Simulation summary

1. hexagonal vanadium mononitride (P-6m2), zirconium diffusion via vacancies, substitutional on the V site, paired with a V vacancy, chemical potentials limited by the elemental phases or spontaneous vacancy formation, competing compounds neglected: optB86b-vdW on r2SCAN geometries (remark: the same calculation in r2SCAN missed its lab check; a structure wasn't relaxed in its final electronic state; diffusion in real samples may be far faster) activation energy of diffusion with equilibrium vacancies (V-rich) 6.61 eV, activation energy of diffusion with equilibrium vacancies (N-rich) 3.87 eV
2. Ru (P63/mmc), Ca migration by the vacancy mechanism, on Ru's site, paired with a vacancy of Ru: PBEsol on r2SCAN geometries (remark: the same calculation in r2SCAN missed its lab check on differences between solutes) activation energy of diffusion with equilibrium vacancies 4.56 eV, activation energy of diffusion at a fixed vacancy concentration 1.52 eV
3. cubic nickel monoaluminide (Pm-3m), ruthenium diffusion via vacancies, solute Ru substituted for Al plus an Al vacancy as the starting pair, whose minimum-energy configuration has Ru on the Ni site, rich conditions bounded by the pure elements or by vacancies forming spontaneously, ignoring competing phases: PBEsol on r2SCAN geometries (remark: the same calculation in r2SCAN missed its lab check; a lower, disordered structure isn't counted; an upper bound; diffusion in real samples may be far faster) activation energy of diffusion with equilibrium vacancies (Ni-rich) 2.74 eV, activation energy of diffusion with equilibrium vacancies (Al-rich) 3.86 eV
4. tetragonal iridium dioxide (P4_2/mnm), rhenium diffusion via vacancies, Ir sublattice, paired with V_Ir, rich limits at the elemental references or the onset of spontaneous vacancy formation, other compounds not considered: RPBE on r2SCAN geometries (remark: the same calculation in r2SCAN missed its lab check; a lower path may be missing; diffusion in real samples may be far faster) activation energy of diffusion with equilibrium vacancies (Ir-rich) 5.57 eV, activation energy of diffusion with equilibrium vacancies (O-rich) 3.74 eV